| formula | case | theory | remark | result |
|---|---|---|---|---|
| Si(100)-(2×1), with one F on each dimer atom | O atom (bonded to C and Al, and to Si of the surface) of intact adsorbed AlMe2(OiPr), coverage 0.85 per nm² | HSE06 ΔSCF on r2SCAN+rVV10 geometries | not checked against measurements; at best metastable, as a reacted form is lower | core-level O 1s binding-energy shift (relative to O bonded to C and Al in gaseous AlMe2(OiPr)) 2.18 eV |
| zinc-blende ZnS(110) with a monolayer of H$_{2}$S (one per top-layer Zn) that is one-third dissociated to SH and H | O atom (in HO2; bonded to O, and to S of the surface) of reacted O3 (split into HO2 (with H from the slab, on S) and HOS (with SH from the slab, on Zn)), adsorbate coverage of 0.82 per nm² | PBEsol ΔSCF on r2SCAN+rVV10 geometries | not checked against measurements; the surface is metastable, as it has a lower form; other products may be lower; less sure, as electrons probably drifted into a level that the hole pulls down | core-level O 1s binding-energy shift (relative to O bonded to O in gaseous O3) -2.42 eV |
| amorphous Al2O3 on amorphous In3GaZn2O8 | O atom (bonded to 2 Ga at 1.81 to 1.91 Å and 1 Zn at 1.94 Å; 2.7 Å from the defect's centre; 2.3 Å into the amorphous In3GaZn2O8 from the interface) at an O vacancy with added NH (charge +3; spin moment 1 μB; 1.0 Å into the amorphous In3GaZn2O8 from the interface) in a stack | r2SCAN ΔSCF on HSE06 geometries | atoms' shifts narrowly missed their lab check; one small model of the interface; the mean of any spin-split line; includes a wider rearrangement of the stack; atoms move off their sites | core-level O 1s binding-energy shift (relative to the mean line inside the amorphous In3GaZn2O8 without the defect) 0.79 eV |
| Al$_{2}$O$_{3}$/4H-SiC(0001) interface | O atom (bonded to 4 Al at 1.88 to 2.02 Å; 4.5 Å from the defect's centre; 2.8 Å into the amorphous Al2O3 from the interface at the Si face (0001) of 4H-SiC) at interstitial H (charge +1; 1.2 Å into the amorphous Al2O3 from the interface at the Si face (0001) of 4H-SiC) in a stack | PBEsol ΔSCF on HSE06 geometries | atoms' shifts narrowly missed their lab check; one small model of the interface | core-level O 1s binding-energy shift (relative to the mean line inside the amorphous Al2O3 without the defect) 0.11 eV; initial-state part of the O 1s shift (relative to the mean line inside the amorphous Al2O3 without the defect) 0.45 eV; final-state (screening) part of the O 1s shift (relative to the mean line inside the amorphous Al2O3 without the defect) -0.34 eV |
| model 2 of an amorphous SiO$_{2}$ film on amorphous InGaZnO$_{4}$ | O atom (bonded to 2 Ga at 1.88 to 1.94 Å and 1 Zn at 1.93 Å; 2.9 Å from the defect's centre; 3.5 Å into the amorphous InGaZnO4 from the interface) at an O vacancy with added 2 Cl (charge 0; 1.9 Å into the amorphous InGaZnO4 from the interface) in a stack | HSE06 ΔSCF | atoms' shifts narrowly missed their lab check; one small model of the interface; includes a wider rearrangement of the stack | core-level O 1s binding-energy shift (relative to the mean line inside the amorphous InGaZnO4 without the defect) 0.31 eV |
| m-HfO$_{2}$ | Cu-Y pair ($\mathrm{Cu_{i}}$–$\mathrm{Y_{Hf}}$), charge +2, atom: O with 1 Cu at 1.82 Å, 2 Hf at 2.18 to 2.19 Å and 1 Y at 2.33 Å, 1.8 Å from the defect | PBEsol ΔSCF on r2SCAN geometries | such values missed their lab check; less sure, as charge may have moved towards the hole | core-level O 1s binding-energy shift (relative to the same site in the perfect crystal) 1.03 eV; core-level O 1s binding-energy shift (relative to the mean over O's sites in the perfect crystal) 0.79 eV |
| a-ZrO$_{2}$-coated a-Al$_{2}$O$_{3}$ | O atom (bonded to 1 Al at 1.77 Å and 2 Zr at 1.96 to 2.62 Å; 1.5 Å from the defect's centre; 0.3 Å into the amorphous ZrO2 from the interface) at an O vacancy (charge +2; 1.1 Å into the amorphous Al2O3 from the interface) in a stack | PBEsol ΔSCF on HSE06 geometries | atoms' shifts narrowly missed their lab check; one small model of the interface | core-level O 1s binding-energy shift (relative to the same atom without the defect) 1.21 eV; initial-state part of the O 1s shift (relative to the same atom without the defect) 0.87 eV; final-state (screening) part of the O 1s shift (relative to the same atom without the defect) 0.34 eV |
| indium zinc oxide (amorphous, 5 In per 1 Zn) | O atom (neighbours In at 2.08 Å (which has 5 O), In at 2.12 Å (5 O), In at 2.21 Å (6 O), Zn at 2.25 Å (5 O); 3.72 Å from the defect) at an O vacancy holding two H (charge 0; as two H on metals; the missing O was bonded to 3 In; nearest metals In at 1.8 Å, In at 2.3 Å, In at 2.4 Å, In at 3.1 Å and In at 3.3 Å) | LAK ΔSCF on r2SCAN geometries | not checked against measurements; a learned potential made the glass | core-level O 1s binding-energy shift (relative to its element's mean in the defect-free film) -0.30 eV |
| pristine copper (111) substrate | O atom (in Cl2MoO; bonded to Mo) of the adsorbed product of the step MoO2Cl2 → MoOCl2* + O*, adsorbate coverage of 1.14 per nm² | r2SCAN ΔSCF on r2SCAN+rVV10 geometries | not checked against measurements; not fully relaxed in its magnetic state; the product may have lower forms | core-level O 1s binding-energy shift (relative to O bonded to Mo in gaseous MoO2Cl2, after adding the adsorbate-free surface's work function) -3.16 eV; initial-state part of the O 1s shift (relative to O bonded to Mo in gaseous MoO2Cl2, after adding the adsorbate-free surface's work function) -0.13 eV; final-state (screening) part of the O 1s shift (relative to O bonded to Mo in gaseous MoO2Cl2, after adding the adsorbate-free surface's work function) -3.03 eV |
| amorphous SiO$_{2}$ with a monoclinic HfO$_{2}$(001) overlayer | O atom (bonded to 2 Si at 1.62 to 1.66 Å with an angle of 118°; 5.2 Å from the defect's centre; 1.2 Å into the amorphous SiO2 from the interface) at an O vacancy (charge -1; spin moment 1 μB; 2.5 Å into the monoclinic HfO2 from the interface) in a stack | PBEsol ΔSCF on HSE06 geometries | atoms' shifts narrowly missed their lab check; one small model of the interface; the mean of any spin-split line | core-level O 1s binding-energy shift (relative to the same atom without the defect) -0.24 eV |
| indium zinc oxide (amorphous, 1 In per 2 Zn) | O atom (neighbours Zn at 1.94 Å (which has 4 O), Zn at 2.06 Å (4 O), Zn at 2.07 Å (4 O), In at 2.19 Å (5 O); 1.76 Å from the defect) at an O vacancy holding one H (charge +1; as H on metal; the missing O was bonded to 2 In and 2 Zn; nearest metals Zn at 1.9 Å, In at 2.0 Å, Zn at 2.3 Å, In at 2.4 Å and Zn at 3.3 Å) | HSE06 ΔSCF on r2SCAN geometries | not checked against measurements; a learned potential made the glass; without the cell's charged background, about 0.2 eV higher per unit of positive charge | core-level O 1s binding-energy shift (relative to its element's mean in the defect-free film) 0.08 eV |
| indium gallium oxide (amorphous, 1 In per 1 Ga) | O atom (of those within 4 Å) whose 1s level changes most at an O vacancy holding two H (charge 0) | LAK ΔSCF on r2SCAN geometries | not checked against measurements; a learned potential made the glass; some sites include a lasting rearrangement of the glass | core-level O 1s binding-energy shift (relative to its element's mean in the defect-free film, mean over 8 sites) -0.02 eV; core-level O 1s binding-energy shift (relative to its element's mean in the defect-free film, lowest of 8 sites) -0.53 eV; core-level O 1s binding-energy shift (relative to its element's mean in the defect-free film, highest of 8 sites) 1.03 eV; scatter (1σ) of the core-level O 1s binding-energy shift (over 8 sites) 0.55 eV |